Computed values

the reaction Cu(hfac)(vtms)(g) + 21/8 O3(g) → Cu(s) + vtms(g) + 5/4 CF4(g) + 7/8 CO2(g) + 23/8 CO(g) + 21/8 O2(g) + HF(g) (hfac: hexafluoroacetylacetonate, vtms: vinyltrimethylsilane, SiC5H12) was studied in rev-vdW-DF2 (remark: this method missed its lab check, putting depositions too far uphill), where its electronic reaction energy equals -6.81 eV, its reaction free energy with each gas at 1 bar (200 °C) equals -11.55 eV, its reaction free energy with each gas at 1 bar (300 °C) equals -12.48 eV and its reaction free energy with each gas at 1 bar (400 °C) equals -13.39 eV.